- Au3Cu7Ga4 [P-1]: GGA-PBEsol DOS near E$_{F}$ (about ±0.4 eV) 0.296 states/eV per atom
- Sc2PtPd [Fm-3m], neutral Pd-on-Sc antisite, 32-atom cell: r2SCAN+SOC DOS near E$_{F}$ (about ±0.4 eV) 0.555 states/eV per atom
- rhombohedral GaNTi$_{3}$ [No. 166]: GGA-PBEsol DOS near E$_{F}$ (about ±0.4 eV) 1.049 states/eV per atom
- triclinic Hf$_{4}$SSe$_{9}$Ta [No. 1], point defect Va$_\text{Se}^{×}$ (site 2 of 9), 30-atom cell: HSE06+D3(BJ) DOS near E$_{F}$ (about ±0.4 eV) 0.235 states/eV per atom
- monoclinic HfSe$_{3}$TeTi [No. 11], point defect Cu$_\text{i}^{×}$, 24-atom cell: HSE06+D3(BJ) DOS near E$_{F}$ (about ±0.4 eV) 0.315 states/eV per atom
- tetragonal CdGaNi$_{4}$Ti$_{2}$ [No. 123], point defect Al$_\text{Ga}$, 1 in 4: r²SCAN DOS near E$_{F}$ (about ±0.4 eV) 0.917 states/eV per atom
- TaW3S4Se4 [Pm], Bi substituting for W (site 3 of 3), 1 in 6: optB88-vdW DOS near E$_{F}$ (about ±0.4 eV) 0.414 states/eV per atom
- tetragonal Ag$_{2}$Cu [No. 123], point defect Va$_\text{Cu}^{×}$, 24-atom cell: r²SCAN DOS near E$_{F}$ (about ±0.4 eV) 0.274 states/eV per atom
- hexagonal In$_{2}$Pt$_{3}$ [No. 194]: r2SCAN+SOC (remark: doubtful) DOS near E$_{F}$ (about ±0.4 eV) 0.242 states/eV per atom
- CaAg2Zn2 [I4/mmm], Au substituting for Ag, 1 in 10: GGA-PBEsol DOS near E$_{F}$ (about ±0.4 eV) 0.430 states/eV per atom
- tetragonal Ag$_{3}$PdSr$_{2}$Zn$_{4}$ [No. 115], point defect Hg$_\text{Zn}$ (site 1 of 3), 12.5% Hg: TM DOS near E$_{F}$ (about ±0.4 eV) 0.464 states/eV per atom
- Ga5N3Se3 [Pmm2]: r²SCAN DOS near E$_{F}$ (about ±0.4 eV) 0.059 states/eV per atom
- La2NiCuSi4 [Amm2], neutral Si-on-Ni antisite, 32-atom cell: HSE06 DOS near E$_{F}$ (about ±0.4 eV) 0.225 states/eV per atom
- orthorhombic CoTi$_{3}$ [No. 63]: r2SCAN+rVV10 DOS near E$_{F}$ (about ±0.4 eV) 1.183 states/eV per atom
- orthorhombic AlAu$_{3}$Ba$_{4}$ [No. 25], point defect Al$_\text{Au}^{×}$ (site 1 of 3), 32-atom cell: r²SCAN DOS near E$_{F}$ (about ±0.4 eV) 0.781 states/eV per atom
- rocksalt NTi, point defect La$_\text{Ti}$, 1 in 27: HSE06 DOS near E$_{F}$ (about ±0.4 eV) 0.292 states/eV per atom
- FePt3Ni12 [I4/mmm], neutral Pt vacancy (site 2 of 2), 32-atom cell: GGA-PBEsol DOS near E$_{F}$ (about ±0.4 eV) 1.316 states/eV per atom, spin polarization near E$_{F}$ -53.44 %, total magnetic moment per cell 23.2 μB, highest spin magnetic moment among all atomic sites 2.977 μB
- trigonal C$_{2}$SiTaTi$_{2}$ [No. 164]: HSEsol DOS near E$_{F}$ (about ±0.4 eV) 0.212 states/eV per atom
- tetragonal O$_{5}$Ti$_{4}$ [No. 87], point defect Pb$_\text{Ti}$, 1 in 16: WC DOS near E$_{F}$ (about ±0.4 eV) 0.474 states/eV per atom
- Y3Si4 [Cmcm], Ga substituting for Si (next to 3 Si and 6 Y), 12.5% Ga: LDA DOS near E$_{F}$ (about ±0.4 eV) 0.467 states/eV per atom
- tetragonal Ni$_{3}$PdSn$_{4}$Sr$_{2}$ [No. 115], point defect Sn$_\text{i}^{×}$, 30-atom cell: r²SCAN DOS near E$_{F}$ (about ±0.4 eV) 0.511 states/eV per atom
- tetragonal Au$_{4}$CaPt$_{2}$ [No. 139]: LDA DOS near E$_{F}$ (about ±0.4 eV) 0.443 states/eV per atom
- TiTaRu2 [Cmmm], Hf substituting for Ti (site 2 of 2), 1 in 6: SCAN+rVV10 DOS near E$_{F}$ (about ±0.4 eV) 0.998 states/eV per atom
- cubic Fe$_{4}$MoPt [No. 216], point defect Fe$_\text{Pt}^{×}$, 24-atom cell: optB86b-vdW (remark: doubtful) DOS near E$_{F}$ (about ±0.4 eV) 0.931 states/eV per atom, spin polarization near E$_{F}$ -16.00 %, total magnetic moment per cell 27.89 μB, highest spin magnetic moment among all atomic sites 2.658 μB